Computed values

r2SCAN with spin–orbit coupling predicts that NaLiYCl₅ in C2/c has a spin splitting ΔE_VB of 0.00 meV, a valence-band spin-splitting coefficient α of 0.00 eV Å, a conduction-electron spin splitting of 0.00 meV and a spin-splitting coefficient α_CB of 0.00 eV Å.

r2SCAN meta-GGA predicts that YNi₂Sn₂ in C2/m has a bulk elastic modulus of 102 GPa.